Computed values

compound	symmetry	system	theory	result
2H-CdI₂	-	ultrathin sheet, 4-layer	HSEsol	electron affinity 3.76 eV
tetragonal magnesium cadmium zinc oxide (Mg₂CdZnO₄)	P4mm	(110)-oriented surface, film thickness 8.9 Å	HSE06@PBE	calculated band gap 2.46 eV
InGa3Al2N6	P3m1	C substituting for N (next to 1 Ga and 3 In), 16.7% C	DFT (PBE)	calculated gap between filled and empty levels 0.000 eV
tetragonal Ga₂NP	P-4m2	S_N center, sublattice concentration 1/8	PBE+D3	calculated gap between filled and empty levels 0.000 eV